Computed values

orthorhombic (Pca2_1) HfO2(001) ferroelectric capacitor with W(110) electrodes at zero bias, 8 cation planes thick, bcc W strained to fit the film, abrupt single-domain model, polarization counted from cubic fluorite, with 1/2 N added for each outermost cation at its top interface, at the bottom electrode / r2SCAN+rVV10 (remark: this method missed its lab check; includes any change in the interface's bonding) / n-type Schottky barrier for P away from the electrode relative to P toward it -0.57 eV / effective screening length of the electrodes -0.044 Å
a-In-Zn-O (cation ratio In:Zn = 2:1), O atom (of a hydroxyl; neighbours Zn at 1.96 Å (which has 4 O), In at 2.18 Å (6 O); H at 0.979 Å; 0.98 Å from the defect) at interstitial H (charge +1; as a hydroxyl; nearest metals Zn at 2.4 Å, Zn at 2.5 Å, In at 2.6 Å, Zn at 2.6 Å and Zn at 3.0 Å), 1 eV broadening, energy scale calibrated to ZnO's measured peak / r2SCAN with a full core hole (remark: such values missed their lab check; a learned potential made the glass) / E_onset (O K-edge, σ = 0.25 Mb) 533.28 eV / O K-edge absorption centroid position in the 528–548 eV window 539.11 eV / O K-edge XANES peak energy (peak 1 of 3) 535.7 eV / O K-edge absorption peak energy (2nd of 3 peaks) 537.1 eV / position of the 3rd of 3 oxygen K-edge X-ray absorption peaks 538.8 eV
H-occupied O vacancy in amorphous In-Si oxide with In:Si = 5:1, mean over sites / DFT (r2SCAN) (remark: a learned potential made the glass; not checked against measurements; in r2SCAN it would probably ionise first at some sites) / easiest single-hop barrier for conversion of metal-bound hydrogen to hydroxyl, charge state +1 1.15 eV / minimum single-hop migration barrier of H among metal sites, q = +1 1.34 eV
CH3CH(CH3)OH(a) → CH3CH(CH2)OH(a) + H(a) on Rh(111) precovered with 1.3 hexafluoroacetylacetonato ligands/nm², 1.57 nm² cell, hfac: hexafluoroacetylacetonate / harmonic transition-state theory on rev-vdW-DF2 (remark: this method missed its lab check on clean surfaces' barriers; any barrier to entering the layer is left out; may be too fast, as any rise to the separated fragments isn't counted) / log₁₀ of the reaction probability per gas-surface collision at 300 °C, without blocking by the layer 0.0